formula  space group  theory  remark  ω_max(Γ) [cm⁻¹]
NaFe2Mo3O12  P-1, triclinic  r2SCAN+U  without LO-TO splitting  965